Calculated properties

MgCoAs [Pnma] / MACE-MPA-0 (machine-learned potential) / formation energy: -0.40 eV per atom
HfZr2 [P6/mmm], neutral Hf interstitial, 36-atom cell, Zr-rich / DFT (r2SCAN) / formation energy: 4.71 eV
tetragonal Mg1 O4 V2 [I41/amd, tetragonal], Au_V, on 1 of 8 sublattice sites / hybrid DFT (HSE06) / density of states within about 0.4 eV of the Fermi level: 0.004 states/eV per atom / net spin moment of the cell: 2 μB / largest spin moment on one atom: 1.661 μB
rhombohedral As7 B1 Ga5 In1 [R3m, rhombohedral] / DFT-PBEsol / formation energy: -0.14 eV per atom
orthorhombic Mo1 Ta1 [Pmmm, orthorhombic] / DFT (r2SCAN) / volume: 16.7 Å³ per atom
tetragonal Cr4 Ru1 [I4/m, tetragonal], (100) surface plane, d_slab = 12.8 Å / rev-vdW-DF2 / work function: 4.49 eV
Ti2In2P [R-3m] / PET-OMAD-S (machine-learned potential) / volume: 19.4 Å³ per atom
monoclinic S5 Te3 V2 W2 [Pm, monoclinic], neutral v_W (4-fold site), pure-element reservoirs, 24-atom supercell / DFT (LDA) (remark: doubtful: it includes the strain energy of another functional's geometry) / formation energy: 3.60 eV
tetragonal O2 Ru1 [P42/mnm, tetragonal], Br_O, on 1 of 16 sublattice sites / DFT (r2SCAN) / density of states within about 0.4 eV of the Fermi level: 0.602 states/eV per atom
tetragonal Al5 Ni4 Ta1 [P4/mmm, tetragonal], (110) surface plane, d_slab = 4.0 Å / hybrid DFT (HSE06) / work function: 4.59 eV
rhombohedral Ga1 Ru1 Sr2 [R3m, rhombohedral] / PET-OMAD-S (machine-learned potential) / formation energy: -0.17 eV per atom
In4NP3 [P3m1], (11-20) surface, 8.0 Å film / HISS / ionization energy: 5.95 eV